Simulation summary

Hg2Zn2O2(SeO4)2·H2O (Pbcm); r2SCAN meta-GGA; nearest neighbours (H–O): 0.99 Å; nearest neighbours (Se–O): 1.64 Å; nearest neighbours (Zn–O): 2.02 Å; nearest neighbours (Hg–O): 2.04 Å
Sr2Ca (Cm); r2SCAN meta-GGA; nearest neighbours (Ca–Ca): 4.06 Å; nearest neighbours (Sr–Ca): 4.11 Å; nearest neighbours (Sr–Sr): 4.15 Å
Ba3CaRu2O9 (P-3m1); r2SCAN meta-GGA; nearest neighbours (Ru–O): 1.89 Å; nearest neighbours (Ca–O): 2.25 Å; nearest neighbours (Ba–O): 2.88 Å
Ca2NiPt4Ga3 (P-4m2); r2SCAN meta-GGA; nearest neighbours (Pt–Ga): 2.44 Å; nearest neighbours (Ni–Pt): 2.52 Å; nearest neighbours (Ca–Pt): 3.10 Å
C4H4Al2Br6N2 (P21/c); r²SCAN+rVV10; nearest neighbours (C–H): 1.08 Å; nearest neighbours (C–N): 1.34 Å; nearest neighbours (Al–N): 2.00 Å; nearest neighbours (Al–Br): 2.26 Å
PtCuIn (P4/nmm); r2SCAN meta-GGA; nearest neighbours (Pt–Cu): 2.60 Å; nearest neighbours (Pt–In): 2.75 Å
Mg5AuZn2 (I4/mcm); r2SCAN meta-GGA; nearest neighbours (Zn–Zn): 2.46 Å; nearest neighbours (Mg–Zn): 2.75 Å; nearest neighbours (Mg–Au): 2.87 Å
Pd5GeSi (P4/mmm); r2SCAN meta-GGA; nearest neighbours (Pd–Si): 2.43 Å; nearest neighbours (Pd–Ge): 2.77 Å
CeGdSi2Br2 (P3m1); r²SCAN+rVV10; nearest neighbours (Si–Si): 2.35 Å; nearest neighbours (Gd–Br): 2.97 Å; nearest neighbours (Ce–Br): 3.03 Å
MgCo3Ru3P4 (P-6m2); r2SCAN meta-GGA; nearest neighbours (Co–P): 2.30 Å; nearest neighbours (Ru–P): 2.32 Å; nearest neighbours (Mg–P): 2.82 Å
VPd14Pt (P4/mmm); r2SCAN meta-GGA; nearest neighbours (V–Pd): 2.72 Å; nearest neighbours (Pd–Pd): 2.73 Å; nearest neighbours (Pd–Pt): 2.75 Å
KPt3O6 (Cmmm); r2SCAN meta-GGA; nearest neighbours (Pt–O): 1.96 Å; nearest neighbours (K–O): 2.51 Å
Tl2AgLuCl6 (P-1); r²SCAN+rVV10; nearest neighbours (Lu–Cl): 2.56 Å; nearest neighbours (Ag–Cl): 2.66 Å; nearest neighbours (Tl–Cl): 3.20 Å
MnTaMoO6 (P42nm); r²SCAN+U; nearest neighbours (Mo–O): 1.91 Å; nearest neighbours (Ta–O): 1.95 Å; nearest neighbours (Mn–O): 2.07 Å
Cs5P2Br2 (Cmce); r²SCAN+rVV10; nearest neighbours (P–P): 2.16 Å; nearest neighbours (Cs–P): 3.57 Å; nearest neighbours (Cs–Br): 3.59 Å
Fe4Te3S (P4mm); r²SCAN+rVV10; nearest neighbours (Fe–S): 2.30 Å; nearest neighbours (Fe–Te): 2.60 Å